First-principles data

Ni3CuAl in P213 / GGA-PBE / net spin moment 0.00 μ_B/atom